the gas-phase dissociative electron attachment e⁻ + Ru(CO)4(CNMe) → Ru(CO)4⁻ + CNMe, CNMe: methyl isocyanide
functional: B2GP-PLYP-D3(BJ)//ωB97X-D3(BJ)
remark: not checked against measurements
thermodynamic threshold energy at 0 K: -0.20 eV

Si0.5Ge0.5(100)-(2×1), with one H on each dimer atom, etch step (*Si)SiF3 + HF(g) → *SiH + SiF4(g) (HF breaking the last Si-Si back bond; once the site has reacted with 2 HF), at the Si that starts bonded to F at 1.58, F at 1.59, F at 1.59 and Si at 2.33 Å, whose 2.33 Å bond breaks, 1.22 nm² cell
functional: HSE06-D3(BJ)//r²SCAN+rVV10 with a ωB97M-V cluster correction
remark: r2SCAN+rVV10 missed its lab check on barriers; one random arrangement of the alloy
forward barrier from the adsorbed state: 1.63 eV
relative TS energy (separated reactants = 0): 1.41 eV

gas-phase dissociative ionization e⁻ + ZnEt(OtBu) → Zn(OtBu)⁺ + C2H5 + 2 e⁻
functional: r²SCAN-D4//ωB97X-D3(BJ)
remark: not checked against measurements
thermodynamic threshold energy at 0 K: 10.75 eV

SiH3(NEt2) adsorbed on bare Ir(111), coverage 0.98 per nm², reacted: split into SiC4H10N (on Ir) and 3 × H (on Ir), 3 Si-H bonds opened
functional: r²SCAN+rVV10
nonlocal correlation contribution to the adsorption energy (dispersion): -0.65 eV